DFT results

Within ωB97M-V/SMD//B3LYP-D4, HF-mediated Ga–P bond scission in the GaP model cluster GaCl2(H2O)-PH2 in water (extra explicit waters: 3, etchant: 1 M, path: new group binds to the metal first) (remark: this method missed its lab check; includes the metal's uptake of water; the metal may hold too few waters) is found to have an electronic complexation energy (reactant complex minus separated reactants) of -49.0 kJ/mol, a TS1 electronic energy relative to infinitely separated reactants (Ga-F bond forming, H transferring) of -22.9 kJ/mol, an E_el(INT1, bond intact, new non-water group on the metal) − E_el(separated reactants) of -56.9 kJ/mol, an electronic energy change from the isolated reactants to transition state 2 (hydrogen transfer) of -6.8 kJ/mol, an electronic energy change from separated reactants to the second intermediate, in which the metal has gained a ligand other than water and the bond is still intact of -56.0 kJ/mol and an electronic energy of TS3 (Ga-P bond cleavage) relative to the separated reactants of -54.2 kJ/mol.

A Pd interstitial defect in corundum (Al2O3) (Δμ_i = 0 for all elements, relative to the elemental phases) was studied in r2SCAN with HSE06 band edges (remark: a lower state may be missing; not checked against measurements), where its defect formation enthalpy with the Fermi energy at midgap equals 9.49 eV and its q minimizing the formation energy E_f(q) at E_F = E_g/2 above the VBM equals 1 e.